Simulation summary

formula	symmetry	theory	calculated band-gap energy [eV]
MgBeC	P4/nmm	DFT-HSE06	2.19